| Crystal | Symmetry | Case | Method | Remark | Result |
|---|---|---|---|---|---|
| Si0.5Ge0.5(100)-(2×1), with one Cl on each dimer atom | - | etch step (*Ge)2(*SiCl)GeCl + H(g) → (*Ge)(*SiCl)GeHCl + *Ge• (H• breaking the Ge-Ge back bond), at a site with one Ge that starts bonded to Cl at 2.16, Ge at 2.44, Ge at 2.45 and Si at 2.47 Å, whose 2.45 Å bond breaks, 1.22 nm² cell | HSE06-D3(BJ)//r2SCAN+rVV10 | its k-points omit Γ, so the gap may be too wide; one random arrangement of the alloy | calculated initial thin-slab band gap including surface states 1.89 eV; slab HOMO energy vs. vacuum before the reaction step -6.59 eV; E_LUMO − E_vac of the slab before reaction -4.70 eV; calculated electronic gap of the thin slab model with surface-bound products, counting surface states 0.97 eV |
| gas-phase reaction Hf(NMe2)3(NEt2) → Hf(NHEt)(NMe2)3 + C2H4 | - | - | transition-state theory on ωB97M-V//PBE0-D3(BJ) | not checked against measurements | log10 k∞ (s⁻¹) at 200 °C -17.4; log10 k∞ (s⁻¹) at 300 °C -12.0; log10 k∞ (s⁻¹) at 400 °C -8.2 |
| amorphous In-Ga-Zn oxide (In:Ga:Zn = 5:1:3) | - | O atom (bonded to 1 In and 3 Zn; 3.68 Å from the defect) at interstitial H (charge +1; as a hydroxyl; nearest metals Zn at 2.4 Å, In at 2.5 Å, In at 2.8 Å, In at 3.0 Å and In at 3.1 Å) | LAK on r2SCAN geometries | such values missed their lab check; a learned potential made the glass | C_Q(¹⁷O) -1.88 MHz |
| nitrogen incorporated in place of oxygen in an amorphous In-Zn-O network (In-to-Zn ratio of 2 to 1) | - | site mean, EF set to the CBM, μ values = ½E(N2) and ½E(O2) | HISS | a learned potential made the glass; not checked against measurements, and a related check on crystals missed | formation energy of the defect in the +1 charge state 5.45 eV; formation energy of the defect in the -1 charge state 4.17 eV |
| zinc and tantalum co-doped GaN, rocksalt phase, at 8.33% and 4.17% of the cation sites, respectively | - | unstressed, disorder represented by a single Ga42Zn4Ta2N48 quasirandom cell | r2SCAN+rVV10 | - | effective coordination number of Ga 5.9; mean bond distance of Ga to its bonded neighbours 2.106 Å; effective coordination number of Ta 5.8; mean bond distance of Ta to its bonded neighbours 2.088 Å; effective coordination number of Zn 5.9; mean bond distance of Zn to its bonded neighbours 2.190 Å |
| the asymmetric 38.8° grain boundary (-8 -11 10)/(16 -5 -2) (Σ95) in fcc Rh | - | - | DFT-r2SCAN | a lower structure may exist | largest interstitial void radius (void center to nearest nucleus) 2.19 Å |
| aqueous [Y(H2PO4)(H2O)7]²⁺ | - | square antiprismatic, singlet, ligand bound by 1 phosphoryl O, protonated at phosphoryl O ×2; ligand, in any protonation state: phosphate | ωB97M-V/SMD//B3LYP-D4 with 12 explicit outer waters | - | intrinsic atomic orbital charge summed over the explicit outer waters 0.69 e |
| gaseous Nb(NtBu)(OH)2 | - | name: (tert-butylimido)dihydroxoniobium | ωB97M-V//ωB97X-D3(BJ) | - | Nb 4d contribution to the orbital occupied by the extra electron at the optimized anion geometry 57 %; Nb 5s contribution to the orbital occupied by the extra electron at the optimized anion geometry 39 %; rms radius of the anion orbital holding the extra electron after geometry relaxation 1.9 Å |
| loss of one Cl atom from adsorbed Al(CH2CHCH2)Cl2 to the Al/Ni-terminated NiAl(110) surface, leaving Al(CH2CHCH2)Cl* and Cl* | - | - | optB88-vdW//rev-vdW-DF2 | this method puts whole depositions too far uphill | ΔE_rxn (species adsorbed separately) 0.40 eV |
| gaseous AlMe2(CF3) | - | name: dimethyl(trifluoromethyl)aluminium | ωB97M-V without VV10//ωB97X-D3(BJ) | not checked against measurements | mean static electronic polarizability volume α′ 9.92 Å^3 |
| surface reaction between Al(CH3)2* and MoO2Br2* giving Al(CH3)2Br* and MoO2Br* on molybdenum (111) | - | - | rev-vdW-DF2 | this method puts whole depositions too far uphill | ΔE_rxn (species adsorbed separately) -0.33 eV |
| one Al atom on free-standing pristine monolayer InSe | - | where it lands, in a periodic sheet of 64 atoms | HSE06+rVV10 on r2SCAN+rVV10 geometries | the spin state depends on the k-mesh | highest occupied level relative to vacuum on the atom side -4.02 eV; E_LUMO − E_vac (atom side) -3.88 eV |
| pair of neutral Tc and I atoms in vacuum | - | lowest state identified, negative values mean the iodine end is negative | scalar-relativistic r2SCAN | - | dipole moment with the atoms 1.4 Å apart 0.46 D; dipole moment with the atoms 1.5 Å apart -0.32 D; dipole moment with the atoms 1.6 Å apart -0.55 D; dipole moment with the atoms 1.8 Å apart -1.58 D; dipole moment with the atoms 2 Å apart -1.97 D; dipole moment with the atoms 2.2 Å apart -2.53 D |
| hexagonal B2Ta | P6/mmm | H bound to the B vacancy, H coordinated by 3 Ta and 4 B, vacancy formation energy included, H referenced to H2 gas and removed B to elemental B | r2SCAN+rVV10 on rescaled r2SCAN geometries | not checked against measurements; the real crystal is probably full of vacancies, unlike this ideal one | dissolution energy neglecting zero-point vibrations 0.47 eV; solution energy including r2SCAN zero-point energy 0.55 eV |
| dual cation-doped m-HfO2 (P21/c) with La on 6.25% and Al on 6.25% of cation sites and charge-compensating vacancies on 3.12% of O sites | - | unstressed, disorder represented by a single Hf28La2Al2O62 quasirandom cell | DFT-HSE06 | not checked against measurements | calculated band gap (counting any defect levels) 5.78 eV |
| cubic AsB | - | interstitial Cr (Cr_{i}), N_defect = 1E+20 cm-3, zero defect charge | r2SCAN + T-matrix and Boltzmann transport | this method missed its lab check | average phonon-defect relaxation rate 1/τ at 1.5 THz, force-constant change only 0.35 ns⁻¹; average phonon-defect relaxation rate 1/τ at 2 THz, force-constant change only 1.3 ns⁻¹; average phonon-defect relaxation rate 1/τ at 3 THz, force-constant change only 15 ns⁻¹; average phonon-defect relaxation rate 1/τ at 4 THz, force-constant change only 140 ns⁻¹; average phonon-defect relaxation rate 1/τ at 6 THz, force-constant change only 110 ns⁻¹; average phonon-defect relaxation rate 1/τ at 8 THz, force-constant change only 87 ns⁻¹ |
| trigonal Al2MgSi2 | P-3m1 | r2SCAN-optimized geometry | r2SCAN + Boltzmann transport with a constant mean free path | this method missed its lab check; the bands' parts of the mean Hall coefficient nearly cancel, so unequal scattering could change even its sign | ordinary low-field Hall coefficient RH for B ∥ a at 295 K (negative for electrons) -7.83 ×10⁻¹⁰ m³/C; initial slope dρ_H/dB of the ordinary Hall resistivity at 295 K for B ∥ c (negative if electron-like) -25.3 ×10⁻¹⁰ m³/C; directionally averaged low-field Hall coefficient R0 at T = 295 K -13.7 ×10⁻¹⁰ m³/C |
| non-crystalline SiO2 of normal mass density from a bond-switching simulation | - | reaction Si-O + H2O → Si-OH + H-O of one molecule with one Si-O bond, site selected as typical, Si–O distance 1.62 Å, first shell of 4 O for the attacked Si and 2 Si for the leaving O, Si–O–Si = 157° | PBE0-D3(BJ) on r2SCAN+rVV10 geometries | barely checked against measurements; the glass is a bond-switching model; probably about 0.2 eV too low, to judge by coupled cluster on molecules | saddle-point energy (isolated molecule + pristine glass taken as zero) 1.69 eV; ΔE‡ relative to the molecule's lowest minimum beside the bond 1.99 eV |
| amorphous In-Ga-Zn oxide (In:Ga:Zn = 2:1:1) | - | Ga atom (bonded to 4 O; 3.28 Å from the defect) at interstitial H (charge -1; as a hydroxyl; nearest metals In at 2.4 Å, In at 2.6 Å, Zn at 2.6 Å, In at 2.6 Å and In at 3.3 Å) | HSE06 on r2SCAN geometries | such values missed their lab check; a learned potential made the glass; it may ionize in a larger cell; metals trap two of the electrons, and in HSE06 such forms are almost never as stable as charge +1 | ⁷¹Ga quadrupole coupling C_Q (eQV_zz/h) 12.8 MHz |
| Cu2O(100) with 5.6 bridging OH/nm² (model of native copper oxide) | - | reaction O-H* + Ru(cymene)(chd) → O-Ru(cymene)(chd·H)* (Ru(cymene)(chd) = (1,3-cyclohexadiene)(p-cymene)ruthenium), supercell area 1.43 nm², p_gas = 10 Pa | transition-state theory on rev-vdW-DF2//r2SCAN+rVV10 | this method missed its lab check on sticking probabilities; a lower path may exist; crowded by its periodic images; the product can fall back, so it assumes a further step that takes 1 s | log10 of the site-normalized net reaction rate in s⁻¹ at 150 °C, with competing channels neglected -15.6; log10 of the site-normalized net reaction rate in s⁻¹ at 250 °C, with competing channels neglected -15.8; log10 of the site-normalized net reaction rate in s⁻¹ at 350 °C, with competing channels neglected -15.9; log10 of the site-normalized net reaction rate in s⁻¹ at 450 °C, with competing channels neglected -16.0 |
| Cl in place of one N atom 0.8 Å below the N-terminated ε-TaN(10-11) surface | - | off-site relaxation of Cl | RPBE on rescaled rev-vdW-DF2 geometries | the same calculation in rev-vdW-DF2 missed its lab check on pure metals; metastable, as the impurity lies lower away from the site | substitution energy (Cl taken from gaseous HCl minus ½ H2, N returned to gaseous NH3 minus 3/2 H2) -0.18 eV; impurity segregation energy, E(this site) − E(same site type 4.8 Å deep) -5.94 eV |
| (Sc, F)-codoped ZrO2 in the antipolar Pbca structure (3.12% cation and 1.56% anion substitution, respectively) | - | unstressed, disorder represented by a single Zr31ScO63F quasirandom cell | DFT-r2SCAN | not checked against measurements | ΔE vs. Pca2_1 -9.1 meV per formula unit |
| orthorhombic Rh2Si | Pnma | missing Rh atom (v_{Rh}) | DFT-r2SCAN | not checked against measurements | a-axis migration volume 2.5 Å^3; ν0 (Vineyard), a-axis hop 18 THz; modulus of the transition state's imaginary vibrational frequency for the jump along the a axis 3.4 THz |
| Si4O5N2 glass | - | one He atom, bottleneck of one cell, ring = 7 Si + 1 N + 6 O, d(bottleneck center–nearest atom) = 1.94 Å in the unperturbed host, guest–host d_min = 2.20 Å for He···O | transition-state theory on r2SCAN+rVV10 | not checked against measurements; a learned potential made the glass; uncertain by an order of magnitude or more; a real film may be far more permeable | decadic logarithm of the gas permeability coefficient in mol·m⁻¹·s⁻¹·Pa⁻¹ for that cell at infinite dilution and 25 °C -24.1; decadic logarithm of the gas permeability coefficient in mol·m⁻¹·s⁻¹·Pa⁻¹ for that cell at infinite dilution and 200 °C -20.1; decadic logarithm of the gas permeability coefficient in mol·m⁻¹·s⁻¹·Pa⁻¹ for that cell at infinite dilution and 400 °C -18.0; decadic logarithm of the gas permeability coefficient in mol·m⁻¹·s⁻¹·Pa⁻¹ for that cell at infinite dilution and 900 °C -16.0 |
| hydroxylated wurtzite ZnO(0001), with 5.6 bridging OH per nm² | - | Hf atom (in Cl3Hf; bonded to 3 Cl, and to 2 O of the surface) of the adsorbed product of the step O-H* + HfCl4 → O-HfCl3* + HCl, coverage 0.92 per nm² | HSE06 ΔSCF on r2SCAN+rVV10 geometries | its lab check passed, but had no case like this; the slab has an unscreened polarization field; the slab's own field lowers the top's lines by roughly 0.2 eV against the substrate's; its calibration, in a metal, may not carry over; the product may have lower forms; less sure for a transition metal in a compound | Hf 4f7/2 XPS peak position on a binding-energy scale zeroed at the adsorbate-free surface's vacuum level and calibrated with one measured line 19.30 eV |
| amorphous SiOC (9 at.% C, no H, modeled as Si42C10O64) | - | one NH3 molecule, bottleneck geometry for a single cell: centre to nearest atom of the empty glass 2.38 Å, ring composition 9 Si and 9 O, shortest guest–glass separation H···O 2.22 Å | r2SCAN+rVV10 | the glass is a bond-switching model; for the intact gas, which may also react with the glass | hop length d over the migration barrier 3.7 Å; maximum displacement of any glass atom between the initial and final states of the hop 0.3 Å; migration energy Em for that individual jump from its shallower side, computed with coarser settings 0.57 eV; ΔE‡ for that one hop from the deeper to the shallower site (coarser settings) 1.23 eV |
| reaction TaI5(g) + 13/4 SiH2I2(g) → TaSi2(s) + 5/4 SiI4(g) + 13/2 HI(g) | - | - | ωB97M(2) with measured sublimation enthalpies and rev-vdW-DF2's formation energy of the solid | the same calculation in ωB97M-V missed its lab check | enthalpy of reaction at 298 K 2.54 eV |
| Si nitride Si-N bond cleavage by OH⁻ (Si(NH2)2F-NHSiH3 cluster, aqueous phase) | - | plus 3 explicit H2O, etchant conc. 1 M, proceeding associatively | PBE0-D3(BJ)/SMD//B3LYP-D4 | this method missed its lab check; ωB97M-V's Si-N barriers are far below those from measured etch rates | overall free-energy barrier ΔG‡ (25 °C, largest climb from the reactants or any earlier minimum) 53.9 kJ mol⁻¹; log10 of the Eyring rate constant per bond (s⁻¹) at 25 °C and 1 M etchant 3.4 |
| aqueous oxidation of the Si-Si bond of SiF-Si across the dimer of a nine-atom cage cut from Si(100) and capped with H (a cluster model of silicon) by peracetic acid | - | extra explicit H2O: 3, etchant: 1 mol/L, reaction type: multistep oxidation | LC-ωPBE-D3(BJ)/SMD//B3LYP-D4 | this method missed its lab check | relative Gibbs energy of the pre-reactive complex (25 °C, separated reactants as zero) 23.5 kJ mol⁻¹; relative Gibbs energy of TS1 (Si-O bond forming and H transfer, 25 °C, separated reactants taken as zero) 70.3 kJ mol⁻¹; Gibbs free energy change for forming the intermediate adduct from the separated reactants at 25 °C 69.4 kJ mol⁻¹; relative free energy ΔG of transition state 2 (2 H transfers accompanying Si–O formation and rupture of Si–Si and O–O) at 25 °C with the separated reactants taken as zero 83.9 kJ mol⁻¹; G_rel of the product complex (25 °C, reference: infinitely separated reactants) -486.0 kJ mol⁻¹ |
| otherwise clean Si(001)-2×1, strained by −3.0% in its plane | - | reaction SiH2Cl* → SiHCl* + H* (decomposition of an adsorbed fragment; the group's H moves to a surface Si atom that is two bonds from its site, and its Si atom bonds to a surface Si atom that is two bonds from its site) at the two atoms of one dimer (Si-SiH2Cl and Si-Cl), 2.22 nm² cell | transition-state theory on RPBE//r2SCAN+rVV10 | r2SCAN+rVV10 missed its lab check on barriers; a state with two lone dangling bonds may have a lower, spin-polarized form; the saddle may be that of another motion | log10 of the rate coefficient for crossing the barrier, in s⁻¹, at 400 °C 4.7; log10 of the rate coefficient for crossing the barrier, in s⁻¹, at 600 °C 6.4; log10 of the rate coefficient for crossing the barrier, in s⁻¹, at 800 °C 7.6; log10 of the rate coefficient for crossing the barrier, in s⁻¹, at 1000 °C 8.3 |
| 2H-MoSe2 | P6_3/mmc | C at the Mo position (C_{Mo}) | DFT-HSE06 | - | nearest-neighbor C-Se distance (charge state -2) 1.97 Å; C off-site displacement, q = -2 0.82 Å |
| gas-phase dissociative ionization e⁻ + Ni(CO)2(thf) → Ni(CO)(thf)⁺ + CO + 2 e⁻ | - | thf: tetrahydrofuran | B2GP-PLYP-D3(BJ)//ωB97X-D3(BJ) | not checked against measurements; the double hybrid and the other functionals disagree | thermochemical threshold Eth(0 K) 9.15 eV |